DFT results

| Crystal | Space group | Theory | Plasma frequency [eV] | Fermi-surface rms average of vF [×10⁵ m/s] | ρλ [×10⁻¹⁶ Ω m²] | ħω_p,min [eV] | Maximum plasma energy ħω_p [eV] | Resistivity–mean free path product along the best axis [×10⁻¹⁶ Ω m²] |
|---|---|---|---|---|---|---|---|---|
| monoclinic Mg3RhGa4 | C2/m | r2SCAN | 4.77 | 7.55 | 17.5 | 3.93 | 5.90 | 12.3 |
| monoclinic Rh6PtAl | C2/m | r2SCAN | 3.63 | 2.53 | 10.7 | 3.23 | 3.82 | 9.59 |
| orthorhombic YRhPt4 | Cmmm | r2SCAN | 4.90 | 5.45 | 12.0 | 4.31 | 5.76 | 8.45 |
| BaSrAu10 | Pmmm | r2SCAN | 5.37 | 8.06 | 14.9 | 4.29 | 6.99 | 9.84 |